{"formula": "strontium orthostannate", "sg": "P4₂/ncm, tetragonal", "case": "Rh_Sr defect, sublattice concentration 1/8", "xc": "PBEsol+SOC", "total spin magnetic moment of the cell [μB]": 1.007, "highest spin moment of any atom [μB]": 0.695, "highest atom-resolved orbital moment mL in absolute value [μB]": 0.117}
{"formula": "Bi₄Ca₂Ga", "sg": "I4/mmm, tetragonal", "case": "neutral V_Ga defect, supercell size: 28 atoms", "xc": "DFT (PBEsol)", "remark": "doubtful", "density of states within about 0.4 eV of the Fermi energy [states/eV per atom]": 0.452}
{"formula": "Cl₄Cs₂Mg(1 0 0)", "sg": "I4/mmm, tetragonal", "case": "thickness t = 5.1 Å", "xc": "hybrid DFT (HSE06)", "E_vac − E_CBM [eV]": 1.15}
{"formula": "MgO₅Sn₂", "sg": "Cmc2₁, orthorhombic", "case": "neutral V_Sn defect (site 2 of 2), supercell size: 32 atoms", "xc": "RS-DDH", "calculated maximum gap around the Fermi energy [eV]": 3.815, "calculated energy gap between occupied and unoccupied states [eV]": 3.815, "total spin magnetic moment of the cell [μB]": 2, "highest spin moment of any atom [μB]": 0.556}